Computed values

Formula  Case  Functional  Remark  Vibrational frequency in the harmonic approximation [1/cm]  Harmonic frequency of the deuterated isotopologue (D replacing H) [1/cm]
Q³ α-cristobalite SiO$_2$(101) surface (4.9 SiOH nm⁻²)  band of the symmetric Si-C stretch of CH3 bonded to Si (mixed with the symmetric Si-O stretch of O bonded to two Si; one mode per cell) at the reacting site before the step O-SiMe3* + SiH(NMe2)3 → O-SiH(NMe2)2* + SiMe3(NMe2) (earlier: SiMe3(NMe2) binds at O-H and loses NMe2 as HNMe2), 1.6 nm² surface cell  r²SCAN+rVV10  such values missed their lab check in r2SCAN+rVV10; less sure, as it couples to atoms that were held  600  545